Simulation summary

compound	space group	case	functional	calculated bandgap [eV]
tetragonal Ta₂CO	P4/mmm	in the Zr₂CO lattice	HSE06	0.00
cubic TaMoNiAl	F4̄3m	-	r²SCAN	0.00
tetragonal TiNbVBi	I4/mmm	-	HSE06	0.00
WGe5C6	C222	at 12 GPa	HSEsol	0.00